DFT results

| crystal | space group | method | remark | total magnetic moment per atom [μB/atom] |
|---|---|---|---|---|
| Co3 La1 O9 Sr3 | P-6m2 | r²SCAN+U | - | 0.0 |
| MgNiS4 | P21/c | r²SCAN | - | 0.0 |
| BaZnO2 | P3121 | PBE | - | 0.0 |
| I4 Pt1 Tl2 | P4/mmm | r²SCAN | - | 0.0 |
| Ba2 O9 Si3 Sr1 | Cmc21 | r²SCAN | - | 0.0 |
| Cd2 Te3 Tl2 | Cmc21 | r²SCAN | - | 0.0 |
| β-B2O3 | Cmc21 | r²SCAN+rVV10 | - | 0.0 |
| F2 K1 Ni1 | P4/mmm | r²SCAN | - | 0.0 |
| Al1 Cs1 Mo2 O8 | P-3m1 | r²SCAN+U | - | 0.0 |
| Ag2 F14 Zn1 Zr2 | C2/m | r²SCAN | - | 0.0 |
| BeTiN2 | P3m1 | PBE | - | 0.0 |
| Ni1 Si1 Yb2 | Amm2 | r²SCAN | - | 0.0 |
| Ce4NiPbSb3 | Immm | r²SCAN | - | 0.1 |
| Hf3Os2Pt7 | P4/mmm | r²SCAN | - | 0.0 |
| Be12 Hf1 | I4/mmm | r²SCAN+rVV10 | - | 0.0 |
| Al1 Ir2 Nb1 | P63/mmc | PBE | - | 0.0 |
| Au1 C2 Rb1 | P4/mmm | r²SCAN | - | 0.0 |
| Cr1 F4 Na2 | P21/c | r²SCAN | the magnetic order is undecided | 0.6 |
| La1 Rh3 | R-3m | PBE | - | 0.0 |
| N1 O2 Sr1 Ta1 | P4/mbm | PBE | - | 0.0 |
| Ba2 O6 Sb1 Tb1 | Fm-3m | r²SCAN | 4f moments left out | 0.0 |
| Ba1 Co1 Na2 O8 V2 | P-3 | r²SCAN+U | the magnetic order is undecided | 0.2 |
| F4 Si1 | I-42m | rev-vdW-DF2 | - | 0.0 |
| stannite Cu2ZnSiTe4 | - | r²SCAN+rVV10 | - | 0.0 |